B3LYP-D4/C-PCM with 12 explicit outer waters run on [Cu(C2H5O7P2)(OH)(H2O)2]2− in water, square pyramidal, doublet, ligand bound by 2 phosphoryl O, protonated at alcohol O and phosphoryl O; ligand, in any protonation state: 1-hydroxyethane-1,1-diphosphonate finished: average Cu–O bond distance for coordinated phosphoryl groups = 1.996 angstrom, mean bond length ⟨Cu–OH⟩ = 1.927 angstrom, average Cu–Ow bond distance = 2.219 angstrom, number of H-bonds donated to outer-shell waters = 6, number of hydrogen bonds donated to the solute by outer-shell water molecules = 13